Calculated properties

Compound, Symmetry, Case, Functional, Remark, Result
Sr₂TiIrO₆ (strontium titanium iridium oxide), #87, -, DFT (r2SCAN), "doubtful: the average over energy may be far from the value at the Fermi level itself, and can even change the other way", electronic DOS in a window of about ±0.4 eV centered on the Fermi energy 0.358 states/eV per atom
TaMoPt₂ intermetallic, #25, -, EAM (force field), -, lowest Γ-point phonon frequency excluding acoustic modes (imaginary reported as negative) -75.03 cm^-1
In2ZnF4, I4/mmm, -, DFT (r2SCAN), -, volume 17 Å³/atom
WMoN₂ (tungsten molybdenum nitride), #25, -, rev-vdW-DF2, -, volume 10 Å³/atom
H₂HfTeO₆, #148, -, GW (G₀W₀@PBEsol), -, computed band-gap energy 4.9 eV
Sn₆O (tin oxide), #163, -, WC, -, electronic DOS in a window of about ±0.4 eV centered on the Fermi energy 0.469 states/eV per atom
Sr₂ScNbO₆ (strontium scandium niobium oxide), #38, -, MACE-MPA-0 (machine-learned potential), -, "G_Hill 58.81 GPa; Young's modulus E in the Hill approximation 152.2 GPa; Poisson's ratio from the Hill-averaged bulk and shear moduli 0.294; speed of sound (longitudinal, polycrystalline) 6.431 km s⁻¹; polycrystalline transverse sound velocity 3.475 km s⁻¹; Debye characteristic temperature from elastic data 479.7 K"
WMoTe₄ (tungsten molybdenum telluride), -, atomically thin sheet, Stillinger-Weber (force field), without LO-TO splitting, highest phonon wavenumber at q = 0 (without LO–TO splitting) 315 cm^-1